Calculated properties

At the r2SCAN+U level, MgCoFe2Ti3(PO4)6 in P1, triclinic shows a formation energy of -2.57 eV per atom.